{"compound": "*Ru(CH₂CHCHCH₂) → *Ru(CH₂CHCHCH) + *H over Ru(101̄5)", "method": "harmonic transition-state theory on RPBE//rev-vdW-DF2", "log10 k_fwd (s⁻¹) at 200 °C": 7.3, "log10 k_fwd (s⁻¹) at 300 °C": 8.3, "log10 k_fwd (s⁻¹) at 400 °C": 9.0, "log10 of the reverse rate constant in s⁻¹ at 300 °C, per site at unit coverages": 5.6}